At the TASK level, an O vacancy near the interface of amorphous HfO2 on amorphous In3GaZn2O8 (0.5 Å into the amorphous In3GaZn2O8 from interface 2) (remark: one site in one model; a metastable level in HSE06; the glass itself may hold the carrier; the same calculation in HSE06 missed its lab check) shows an ε(+1/0) − E_VBM, a-In3GaZn2O8 of 1.50 eV.
At the HSE06 level, interstitial H near the a-Al2O3/a-In3GaZn2O8 interface (z = 2.8 Å into a-In3GaZn2O8 (z = 0 at interface 1), nearest bonded atoms 1 O at q = +1, 1 In and 1 Zn at q = -1) (remark: one site in one model; one charge is only metastable; the glass itself may hold the carrier; its depth differs with its charge; this method missed its lab check) shows an ε(+1/-1) − E_VBM, a-In3GaZn2O8 of 3.14 eV, an EC − Et (+1/-1, a-In3GaZn2O8) of -0.87 eV, an ε(+1/-1) − E_VBM, a-Al2O3 of 2.98 eV and an EC − Et (+1/-1, a-Al2O3) of 2.45 eV.